DFT results

[r2SCAN + spin-orbit coupling] C17H11NO4 in P-1: valence spin splitting = 0.00 meV, valence spin splitting coefficient α = 0.00 eV Å, conduction spin splitting = 0.00 meV, conduction spin splitting coefficient α = 0.00 eV Å